DFT results

When Y2TiTe4 (C2/m) is calculated with r2SCAN + spin-orbit coupling, the orbital moment per Ti atom for M ∥ [0.24 −0.12 1] is -0.017 μB and the orbital moment per Ti atom for M ∥ [1 −0.15 −0.07] is -0.031 μB.

When the 193Ir Mössbauer spectrum of Mg6IrAg2 (P-3m1) is calculated with DFT-r2SCAN, the quadrupole splitting ΔE_Q of Ir is -0.11 mm/s, the electric field gradient (EFG) V_zz at iridium nuclei is -0.72 ×10²¹ V/m² and the EFG asymmetry parameter η at the Ir site is 0.00.

When AgScP2O7 (C2, #5) (temp. 300 K) is calculated with DFT-r2SCAN, the four-phonon percentage of the total scattering rate of heat-carrying phonons is 16.

When SnVS2 (R-3m, #166) is calculated with DFT-r2SCAN, the VLT (10 nm film) is 43 %.

When ScIrGe (P-62m) is calculated with DFT-r2SCAN, the magnitude of the Ir quadrupole coupling constant is 222 MHz and the frequency of the uppermost Ir NQR line is 112 MHz.

We ran DFT-r2SCAN on MgPd8Au2 (C2/m, #12) and found that its electric field gradient (EFG) V_zz at gold nuclei is -0.81 ×10²¹ V/m² and its EFG asymmetry parameter η at the Au site is 0.73.

We ran DFT-r2SCAN on Cd3BeS4 (I-42m, #121) and found that its thermal expansion coefficient along the a axis at 300 K is 7.2 ppm/K, its thermal expansion coefficient along the b axis at 300 K is 7.2 ppm/K and its coefficient of thermal expansion (CTE) in the c direction at 300 K is 4.1 ppm/K.

When AgZnGaTe3 (Cm, #8) is calculated with r2SCAN+rVV10, the 1D u_rms(Ag) at 298 K is 0.166 Å, the 1D u_rms(Zn) at 298 K is 0.136 Å, the 1D u_rms(Ga) at 298 K is 0.120 Å and the 1D u_rms(Te) at 298 K is 0.120 Å.

When AgCrF4 (Pmna) is calculated with r2SCAN + spin-orbit coupling, the orbital magnetic moment of chromium with spins along the b axis is -0.027 μB and the chromium orbital moment m_orb for S ∥ a is -0.026 μB.

We ran r2SCAN + spin-orbit coupling on Bi2AlCrO6 (R3, #146) and found that its magneto-crystalline anisotropy energy density K_MCA is 0.042 MJ/m³ and its anisotropy energy E_ani is 0.030 meV per magnetic atom.

When Hf3Au2Ga4 (C2/m) is calculated with DFT-r2SCAN, the E_hull is 59 meV atom⁻¹.

We ran DFT-r2SCAN on V2Ni6Ir (C2/m, #12) and found that its electric field gradient (EFG) V_zz at iridium nuclei is -21.3 ×10²¹ V/m² and its EFG asymmetry parameter η at the Ir site is 0.22.

When electron carriers in barium cerium oxide (Imma, #74) is calculated with HSE06 + spin-orbit coupling (remark: The electrons are so heavy that they may hop rather than move in bands, which the calculation assumes), the thermopower S with 1e+18 carriers/cm³ at 900 K is -890 μV/K, the thermopower S with 1e+19 carriers/cm³ at 900 K is -692 μV/K, the thermopower S with 1e+20 carriers/cm³ at 900 K is -493 μV/K and the thermopower S with 1e+21 carriers/cm³ at 900 K is -295 μV/K.

We ran r2SCAN + spin-orbit coupling on Hf2Mn2In (Cmmm, #65) and found that its orbital magnetic moment of hafnium with spins along the b axis is -0.042 μB and its hafnium orbital moment m_orb for S ∥ a is -0.030 μB.

We ran DFT-HSE06 on the point defect Ni_i in Y–O glass (40 at.% Y and 60 at.% O) (arithmetic mean over sites) (remark: this method missed its lab check; a learned potential made the glass; only 1 of 5 sites gave a value) and found that its vertical transition level (+4 → +3) relative to the valence band maximum is 0.85 eV and its unrelaxed charge transition level, energy below E_CBM, +4 → +3 in the +4 geometry is 4.37 eV.

We ran DFT-r2SCAN on La4SnSb (C2/c) and found that its EFG asymmetry parameter η at the Sn site is 0.14 and its EFG asymmetry parameter η at the Sb site is 0.13.